{"compound": "triclinic W₂MoSe₃STe₂", "space_group": "P1", "system": "P1 ordered phase, 46% dissimilar pairs", "method": "DFT (LDA)", "remark": "doubtful: it includes the strain energy of another functional's geometry", "ΔE relative to the Cm ordered structure (42% unlike pairs) [meV atom⁻¹]": 5.853}
{"compound": "rhombohedral VCoNiSi₃", "space_group": "R3m", "method": "DFT-r2SCAN", "lattice parameter a [angstrom]": 3.778, "c lattice constant [angstrom]": 18.87, "density ρ [g cm⁻³]": 5.401, "⟨dNN⟩ [angstrom]": 2.316, "shortest Si–neighbor distance in the first coordination shell [angstrom]": 2.316, "distance from silicon to the furthest atom in its first coordination sphere [angstrom]": 2.664}
{"compound": "cubic Li₃Sn", "space_group": "Fm-3m", "method": "DFT-HSE06", "N(E) within ~0.2 eV of EF [states/eV per atom]": 0.273, "average electron speed at the Fermi level [10⁵ m/s]": 9.670}
{"compound": "hexagonal La₃PdGa₅", "space_group": "P-62m", "method": "PET-OMat-S (machine-learned potential)", "volume [A^3/atom]": 23}